Calculated properties

When Ba3MgMn6Cu2As6Te2 [Imm2] is calculated with DFT (r2SCAN), the crystallographic density Dx is 5.61 g/cc, the formation energy with respect to competing phases is 67 meV atom⁻¹ and the cohesive energy per atom is 3.67 eV per atom.
We ran DFT (r2SCAN) on zinc tin phosphide [P-4m2] and found that its mean atomic volume is 22.6 Å³/atom.
When Sr2Y2Al3TaO12 [P1] is calculated with DFT (r2SCAN), the crystallographic density Dx is 6.11 g/cc, the formation energy with respect to competing phases is 60 meV atom⁻¹ and the cohesive energy per atom is 6.68 eV per atom.
We ran DFT (r2SCAN) on MnRu3 [Pmmn] and found that its modulus of rigidity (G) is 137 GPa and its E-modulus is 345 GPa.
We ran r²SCAN+U on Na2Ti8RuVO22 [P1] and found that its maximum on-site magnetic moment is 1.24 μ_B, its magnetization is 0.00 T and its FM stabilisation energy against the most favourable competing order is -69 meV per magnetic atom.
When Ni2HfO4 [Cmcm] is calculated with r²SCAN+U, the maximum on-site magnetic moment is 1.66 μ_B, the magnetization is 0.00 T and the FM stabilisation energy against the most favourable competing order is -66 meV per magnetic atom.
When Ag4TaSb3O12 (10-14) [R3m] is calculated with DFT (r2SCAN) (remark: may be polar), the specific surface energy is 1.26 J/m².
We ran a learned potential, quasi-harmonic to first order, on a structure that the potential relaxed and DFT didn't on Hf3W2Tc4Zn [P4/mmm] and found that its orientationally averaged coefficient of linear thermal expansion α at 300 K from a machine-learned interatomic potential is 6.1 ppm/°C, its MLIP-predicted mean CLTE, 300 K to 1000 K is 6.4 ppm/°C, its average Grüneisen parameter at 300 K from a machine-learning potential is 1.60, its (∂P/∂T)_V at 300 K from a machine-learned interatomic potential is 3.80 MPa/K, its linear thermal expansion coefficient along the a axis at 300 K from a machine-learning potential is 5.2 ppm/°C and its αb (300 K, MLIP) is 5.2 ppm/°C.
We ran HSE06 with spin-orbit coupling on LaBiOS2 [P4/nmm] and found that its offset of the lowest direct bandgap above the fundamental bandgap (HSE06 hybrid functional with spin–orbit interaction) is 0.00 eV and its Eg(HSE06) − Eg(HSE06+SOC) is 0.57 eV.
When spinel Mn ferrite is calculated with r²SCAN+U, the compression modulus is 172 GPa. Measurements on it find a bulk modulus of 185 GPa (spinel).
When full-Heusler Ti2FeAl [Fm-3m] is calculated with DFT-PBEsol, the compression modulus is 139 GPa.
When FeAuF6 [R32] is calculated with r²SCAN+rVV10, the crystallographic density Dx is 5.40 g/cc, the formation energy with respect to competing phases is 77 meV atom⁻¹ and the cohesive energy per atom is 3.58 eV per atom.
We ran DFT (r2SCAN) on Zr7NbCoPd8Pb8 [R3m] and found that its crystallographic density Dx is 10.23 g/cc, its cohesive energy per atom is 4.74 eV per atom and its density of states at the Fermi level is 0.298 per eV per atom.
We ran hybrid DFT (HSE06) on Bi3O2S2F [I4mm] and found that its calculated Eg^dir is 1.16 eV.
We ran DFT (r2SCAN) on ThScZrP2ON [R3m] and found that its modulus of rigidity (G) is 73 GPa and its E-modulus is 185 GPa.
When Ti2MnNiGeSi [Pmn21] is calculated with r²SCAN+rVV10, the formation energy is -0.68 eV per atom.